Simulation summary

crystal & system & method & remark & result \\
\hline
an isolated pair of neutral Ca and Mo atoms & lowest electronic state found, relative to the separate atoms & scalar-relativistic r²SCAN & not checked against measurements & potential energy of interaction with the atoms 2 Å apart 1.616 eV; potential energy of interaction with the atoms 2.2 Å apart 0.628 eV; potential energy of interaction with the atoms 2.4 Å apart 0.158 eV; potential energy of interaction with the atoms 2.6 Å apart -0.053 eV; potential energy of interaction with the atoms 2.8 Å apart -0.440 eV \\
isolated neutral C–Sb atom pair & state: lowest found, energy reference: free atoms & scalar-relativistic PBE0 & not checked against measurements & potential energy of interaction with the atoms 0.2 Å apart 5873.8 eV; potential energy of interaction with the atoms 0.25 Å apart 3661.9 eV; potential energy of interaction with the atoms 0.3 Å apart 2404.3 eV; potential energy of interaction with the atoms 0.35 Å apart 1661.4 eV; potential energy of interaction with the atoms 0.4 Å apart 1198.7 eV; potential energy of interaction with the atoms 0.45 Å apart 886.2 eV \\